Computed values

We ran DFT-r2SCAN on Ta4NiCo (I422, no. 97) (+0.5% uniaxial strain along [001]) (remark: without LO-TO splitting) and found that its highest phonon wavenumber at q = 0 (without LO–TO splitting) is 331 1/cm.
We ran HISS on MgScGe2 (P4/mmm, no. 123) (remark: without LO-TO splitting) and found that its highest phonon wavenumber at q = 0 (without LO–TO splitting) is 279 1/cm.